Calculated properties

r²SCAN+rVV10 run on amorphous SiO2 with 4.1×10¹⁴ OH/cm², reaction O-H* + MoF6 → O-MoF5* + HF at a full inhibitor layer of (dimethylamino)trimethylsilane (bound by SiMe3(NMe2) + H* → SiC3H9* + C2H7N; 2.8 per nm²), less one molecule per cell,, slab cell with a surface area of 1.45 nm² (remark: one patch of a glass that a learned potential made; the slab has a lower form) finished: atoms-in-molecules (AIM) charge of the reacting O atom at the transition state = -1.38 e, atoms-in-molecules (AIM) charge of the reacting H atom at the transition state = 0.70 e, atoms-in-molecules (AIM) charge of the reacting Mo atom at the transition state = 3.17 e, atoms-in-molecules (AIM) charge of the reacting F atom at the transition state = -0.68 e